Task: estimate the r2SCAN result for tetragonal MgZnF₄ (No. 119).
Answer: ε_∞ (r2SCAN) 2.06

Q: What does r2SCAN give for AlVO4 (P-1)?
A: The ε_∞ (r2SCAN) is 3.61.

Q: What does r2SCAN give for tetragonal Ba₃ZrS₅ (No. 123)?
A: The ε_∞ (r2SCAN) is 5.88.

Q: What does r2SCAN give for Ac2O2Te (I4/mmm)?
A: The ε_∞ (r2SCAN) is 5.64.